Simulation summary

bare monoclinic HfO2(001), surface O atom (bonded to 2 Hf, and to Cl of the adsorbate; 0.1 Å above the adsorbate-free surface's top heavy atom) beside reacted Cl2 (split into Cl (on Hf) and Cl (on O)), coverage 0.95 per nm²
functional: HSE06 ΔSCF on r2SCAN+rVV10 geometries
remark: its lab check passed, but had no case like this; the surface is metastable, as it has a lower form; other products may be lower; less sure, as electrons probably drifted into a level that the hole pulls down
O 1s binding energy (referenced to the vacuum level of the adsorbate-free surface, calibrated to one measured line): 538.20 eV
oxygen 1s core-electron binding energy shift (ΔCEBE) from the same level in the substrate: 2.15 eV

am-Al2O3 with a surface F concentration of 7.2 at./nm², O atom (bonded to Ru, and to Al of the surface) of intact adsorbed RuO4, 0.90 nm⁻² coverage
functional: HSE06 ΔSCF on r2SCAN+rVV10 geometries
remark: its lab check passed, but had no case like this; one small patch, and a learned potential made the glass; the surface is metastable, as it has a lower form; less sure, as electrons probably drifted into a level that the hole pulls down
O 1s binding energy (referenced to the vacuum level of the adsorbate-free surface, calibrated to one measured line): 539.09 eV
oxygen 1s core-electron binding energy shift (ΔCEBE) from the same level in the substrate: 1.37 eV

SiO2(101) (α-cristobalite, single SiOH: 4.9 nm⁻²), surface O atom (bonded to H and Si, and to Mn of the adsorbate; level with the adsorbate-free surface's top heavy atom) beside the adsorbed product of the step O-H* + Mn(EtCp)2 → O-Mn(EtCp)* + EtCpH, 0.61 nm⁻² coverage
functional: HSE06 ΔSCF on r2SCAN+rVV10 geometries
remark: its lab check passed, but had no case like this; the product may have lower forms
O 1s binding energy (referenced to the vacuum level of the adsorbate-free surface, calibrated to one measured line): 539.16 eV
oxygen 1s core-electron binding energy shift (ΔCEBE) from the same level in the substrate: 1.20 eV

hydroxylated (-111) surface of monoclinic ZrO2 with 4.5 bridging OH groups per nm², surface O atom (bonded to H and Zr, and to Al of the adsorbate; 0.8 Å above the adsorbate-free surface's top heavy atom) beside intact adsorbed AlCl3, 0.75 nm⁻² coverage
functional: r2SCAN ΔSCF on r2SCAN+rVV10 geometries
remark: its lab check passed, but had no case like this; a bond of the surface opens
O 1s binding energy (referenced to the vacuum level of the adsorbate-free surface, calibrated to one measured line): 536.81 eV
oxygen 1s core-electron binding energy shift (ΔCEBE) from the same level in the substrate: 2.15 eV
O 1s initial-state shift vs. the substrate line: 0.67 eV
ΔBE_final(O 1s) vs. substrate peak: 1.48 eV